DFT results

## SnPt2S2Te3Se, sheet
LDA results
remark: doubtful
ionization potential: 5.52 eV

## (100) CoNiCu surface [Imm2], thickness t = 3.7 Å
PBEsol results
surface energy: 2.48 J/m²